{"formula": "Cu10Ag4PtNi", "sg": "Pm, no. 6", "xc": "OFR2", "remark": "doubtful: it includes the strain energy of another functional's geometry", "enthalpy of mixing ΔH_mix from the R3m end members NiAg2Cu5 and PtAg2Cu5 [meV atom⁻¹]": -10.15}